1. luzonite Ga3AlAs4, interstitial Cu atom (Cu(i)), alloy with an ordered atomic arrangement: DD-RSH-CAM distance from the Cu atom to its nearest neighbour, As (charge +1) 2.51 Å